[LDA] magnesium-doped HfO2 in the polar Pca2_1 phase, Mg on 3.12% of cation sites with compensating V_O on 1.56% of O sites, (111) film at -3% biaxial strain, one quasi-random Hf31MgO63 cell, single domain, axis 1 the long one and 3 along the polarization as counted from fluorite (remark: not checked against measurements): elastic constant C11 = 467 GPa, elastic constant C22 = 427 GPa, elastic constant C33 = 397 GPa, elastic constant C23 = 152 GPa, elastic constant C13 = 163 GPa, elastic constant C12 = 206 GPa
[r2SCAN+rVV10//rev-vdW-DF2] Si2H6* dissociation to SiH3SiH2* + H* on F/Mo(110) with 7.1 F atoms/nm², 1.12 nm² cell (remark: the same calculation in rev-vdW-DF2 missed its lab check on clean surfaces' barriers; the layer rearranges into a higher form than its reference, and a lower one may exist; an adsorbate has partly split; an adsorbed state may be short-lived; it may split as it lands; the barrier may be far too high, as the path may not begin at the reactant's lowest pose): forward barrier Ea,fwd, referenced to the adsorbed reactant = 0.29 eV
[one-shot HSE06 on r2SCAN+rVV10 orbitals and geometries] free-standing ZrO2 slab (parent phase: cubic Fm-3m, orientation: (110), cation layers: 3), bare, held to its symmetry (remark: not checked against measurements; keeps its phase only while its symmetry is held; the k-mesh can miss a band edge): bulk-referenced electron affinity (average of the two surfaces) = 1.25 eV
[DD-PBE0 on HSE06 geometries] α-quartz SiO2 (P3221), C on O's site next to interstitial H, charge 0, spin 1/2, about C1 symmetry, nucleus: Si with 3 O at 1.61 to 1.62 Å and 1 C at 1.80 Å, 1.8 Å from the atom with the most spin, mean of 2 alike: local spin population from Voronoi analysis = 0.019 electrons
[r2SCAN+rVV10] ytterbium-doped tetragonal HfO2 (space group P42/nmc) with Yb on 12.5% of its cation sites and compensating vacancies on 3.12% of its O sites, stress-free, one quasi-random Hf28Yb4O62 cell (remark: not checked against measurements; the tetragonal cell is distorted, and is tetragonal only on average): short lattice constant of the pseudocubic cell = 5.093 Å, intermediate pseudocubic lattice constant = 5.101 Å, length of the longest pseudocubic cell edge = 5.112 Å
[harmonic transition-state theory on rev-vdW-DF2] dissociation of adsorbed N2H4 into 2 adsorbed NH2 on Ru(0001) at a Cp precoverage of 1.3 nm⁻², 1.59 nm² cell (remark: this method missed its lab check on clean surfaces' barriers; any barrier to entering the layer is left out): log10 of the reactive uptake coefficient at 300 °C, excluding site blocking by the layer = 0.0
[optB88-vdW//r2SCAN+rVV10] amorphous Si3N4 with 4.3 NH2 and 4.3 NH per nm², reaction N-H* + HfCl4 → N-HfCl3* + HCl at a full inhibitor layer of benzotriazole (bound by benzotriazole + NH2* → C6H4N3* + NH3; 3.4 per nm²), 1.16 nm² cell (remark: not checked against measurements; from a constrained structure, not a true saddle; its edge-sharing tetrahedra may be unusually reactive; one patch of a glass that a learned potential made; the slab has a lower form): apparent barrier (transition state vs. separated reactants) = 1.23 eV, surface reaction barrier starting from the adsorbed state = 1.99 eV, ETS(inhibited) − ETS(uninhibited), each at its best site = 2.45 eV
[PBEsol] hexagonal close-packed strontium, r2SCAN structure: ρ₀λ product along a (constant mean free path approximation) = 40.8 ×10⁻¹⁶ Ω m², ρ₀λ product along c (constant mean free path approximation) = 19.3 ×10⁻¹⁶ Ω m², ρλ product (constant mean free path, from the direction-averaged conductivity) = 29.7 ×10⁻¹⁶ Ω m²
[r2SCAN molecular dynamics] clean W(100) surface, one impact of a neutral 25 eV He atom, incident along the normal, on a line that passes 1.08 Å from W at the top and 1.44 Å from W 1.5 Å below the top, slab at 0 K, depths below the host's highest atom, negative above it (remark: one trajectory, not a mean): distance from the impinging particle to its closest neighbor after 0.4 fs of simulation time = 3.49 Å, distance from the impinging particle to its closest neighbor after 2.2 fs of simulation time = 2.88 Å, distance from the impinging particle to its closest neighbor after 4.1 fs of simulation time = 2.29 Å, distance from the impinging particle to its closest neighbor after 6 fs of simulation time = 1.75 Å, distance from the impinging particle to its closest neighbor after 8 fs of simulation time = 1.33 Å, distance from the impinging particle to its closest neighbor after 10.2 fs of simulation time = 1.36 Å
[r2SCAN+rVV10] TiSi2(001) (Strukturbericht C54, clean surface), surface Ti atom (bonded to 2 H and 8 Si, and to C of the adsorbate; level with the adsorbate-free surface's top heavy atom) beside intact adsorbed Pt(MeCp)Me3, coverage 0.64 per nm² (remark: the thin slab distorts; the surface is metastable, as it has a lower form; partly dissociated, with a bond stretched by over 18%; at best metastable, as a reacted form is lower): min. Ti-H bond distance = 2.11 Å, max. Ti-H bond distance = 2.13 Å, min. Ti-Si bond distance = 2.54 Å, max. Ti-Si bond distance = 2.95 Å, Ti(surface)-C(adsorbate) bond distance = 2.23 Å
[LAK on r2SCAN geometries] glassy In2O3, O atom (bonded to 4 In; 3.70 Å from the defect) at an O vacancy (charge 0; the missing O was bonded to 3 In; nearest metals In at 1.8 Å, In at 1.8 Å, In at 2.5 Å, In at 3.4 Å and In at 3.7 Å) (remark: such values missed their lab check; a learned potential made the glass; the sign means little, as η is near 1): NQCC C_Q for ¹⁷O = 1.91 MHz
[r2SCAN] a-InGaZnO (In:Ga:Zn = 5:1:3), In atom (bonded to 5 O; to 6 O without the defect; 2.51 Å from the defect) at an O vacancy holding one H (charge +1; as H on metal; the missing O was bonded to 3 In and 1 Zn; nearest metals In at 2.0 Å, In at 2.4 Å, In at 2.5 Å, Zn at 2.9 Å and In at 3.4 Å) (remark: not checked against measurements; a learned potential made the glass; the structure isn't a minimum in HSE06; without the cell's charged background, about 0.2 eV higher per unit of positive charge; with the core hole its sign may differ): initial-state contribution to the In 1s binding energy shift from the average over In atoms in the defect-free film = 0.15 eV, In 1s binding energy shift in the initial-state approximation, relative to the same atom without the defect = 0.12 eV
[optB88-vdW//r2SCAN+rVV10] hydroxylated (0001) surface of wurtzite ZnO with 5.6 bridging OH groups per nm², reaction SiMe3(NMe2) → SiMe3* + NMe2* (SiMe3(NMe2) = (dimethylamino)trimethylsilane), 1.08 nm² cell (remark: r2SCAN+rVV10 missed its lab check on barriers; includes a rearrangement of the surface; the polar slab has an unscreened field; the saddle may be that of another motion): surface reaction barrier starting from the adsorbed state = 0.55 eV
[optB88-vdW//rev-vdW-DF2] N–O bond cleavage (NO* → N* + O*) on the Si termination of hexagonal MoSi2(10-11) (remark: the same calculation in rev-vdW-DF2 missed its lab check): forward barrier Ea,fwd, referenced to the adsorbed reactant = 0.06 eV
[ωB97M-V//r2SCAN+rVV10] CF2 bound to hydroxylated monoclinic HfO2(-111), areal OH densities: terminal 2.3/nm², bridging 2.3/nm², coverage 0.76 per nm², intact (remark: not checked against measurements; at best metastable, as a reacted form is lower in r2SCAN+rVV10; a bond of the surface opens): electronic adsorption energy ΔE_ads, exothermic negative = -1.55 eV
[PBEsol on rescaled r2SCAN geometries] cubic gold (No. 225), free-standing (111) nanofilm (thickness 0.48 nm), 2 atomic layers, 300 K, current along [10-1] (remark: not checked against measurements): ballistic conductance per unit width for a Fermi level shift of -0.2 eV = 5.72 G₀/nm, ballistic conductance per unit width for a Fermi level shift of -0.1 eV = 6.08 G₀/nm, ballistic conductance per unit width for a Fermi level shift of +0.1 eV = 6.28 G₀/nm, ballistic conductance per unit width for a Fermi level shift of +0.2 eV = 6.09 G₀/nm
[PBEsol on r2SCAN+rVV10 geometries] a shorted capacitor of wurtzite Al0.67Sc0.33N (0001) between Al(111) electrodes, 8 cation planes thick, ordered alloy with zigzag chains of the rarer cation, fcc Al strained to fit the film, abrupt single-domain model, with 1/3 N removed and 1/3 O added for each outermost cation at its top interface, at the bottom electrode (remark: the same calculation in r2SCAN+rVV10 missed its lab check; an electrode reconstructed; a band edge may be pinned at the Fermi level; includes any change in the interface's bonding): switching-induced shift of the electron injection barrier (P away from minus toward the electrode) = -0.16 eV
[r2SCAN] a-InGaZnO (In:Ga:Zn = 1:2:1), O atom (bonded to 1 In and 2 Ga; 3.06 Å from the defect) at an O vacancy (charge 0; the missing O was bonded to 1 In and 2 Ga; nearest metals In at 1.6 Å, Ga at 1.7 Å, Ga at 2.9 Å, In at 3.1 Å and Zn at 3.4 Å) (remark: not checked against measurements; a learned potential made the glass; includes a lasting rearrangement of the glass; with the core hole its sign may differ): initial-state contribution to the O 1s binding energy shift from the average over O atoms in the defect-free film = 0.09 eV, O 1s binding energy shift in the initial-state approximation, relative to the same atom without the defect = -0.27 eV
[PBEsol] Mo_2 cluster on the clean RuO2(110) surface (remark: the slab's magnetism may be an artefact; the same calculation in r2SCAN+rVV10 missed its lab check; reactions weren't searched for, so a lower one may exist): energy of the surface-bond-breaking configuration relative to the lowest-energy intact configuration = -3.63 eV
[r2SCAN+rVV10] rearranged form of amorphous Al2O3 with F, 1.11 nm² cell (remark: one patch of a glass that a learned potential made): VBM of the upper half of the slab vs. vacuum = -8.82 eV, LUMO level of the upper half of the slab relative to vacuum = -3.23 eV
[PBE0-D4//rev-vdW-DF2] Mo2Cl10 crystal, molecular crystal, space group C2/m, 3 formula units per primitive cell (remark: the same calculation in rev-vdW-DF2 missed its lab check on differences between like compounds; melting and decomposition are ignored; the crystal's vibrations may need more k-points; the crystal's electronic state is unsure): log10 of the vapor pressure in Pa at 25 °C = 1.1, log10 of the vapor pressure in Pa at 50 °C = 2.1, log10 of the vapor pressure in Pa at 100 °C = 3.9, log10 of the vapor pressure in Pa at 150 °C = 5.2, T_sub(P_vap = 1 Torr) = 323 K
[transition-state theory on PBE0-D3(BJ)//ωB97M-V] gas-phase reaction Pb(OiPr)4 → Pb(OH)(OiPr)3 + propene (remark: not checked against measurements): log10 k_uni (s⁻¹) in the high-pressure limit at 200 °C = -12.2, log10 k_uni (s⁻¹) in the high-pressure limit at 300 °C = -7.5, log10 k_uni (s⁻¹) in the high-pressure limit at 400 °C = -4.2
[r2SCAN + Boltzmann transport with a constant mean free path] orthorhombic LuB2C (No. 55), r2SCAN structure, axes c < a < b (remark: not checked against measurements): [ρ(B) − ρ(0)]/ρ(0) (orbital, B ⊥ J, mean of three axes, Bλ = 100 T nm) = 1.3 %, [ρ(B) − ρ(0)]/ρ(0) (orbital, B ⊥ J, mean of three axes, Bλ = 1000 T nm) = 30 %, orbital contribution to the longitudinal magnetoresistance at Bλ = 100 T nm, averaged over x, y and z = 0.65 %, orbital contribution to the longitudinal magnetoresistance at Bλ = 1000 T nm, averaged over x, y and z = 19 %
[r2SCAN+rVV10] O-doped wurtzite Al0.83Sc0.17N with O on 12.5% of anion sites and charge-compensating vacancies on 4.17% of cation sites, stress-free, one quasi-random Al38Sc8N42O6 cell: effective coordination number of Al = 4.0, average bond length of Al = 1.884 Å, effective coordination number of Sc = 4.0, average bond length of Sc = 2.061 Å, effective coordination number of N = 3.8, average bond length of N = 1.910 Å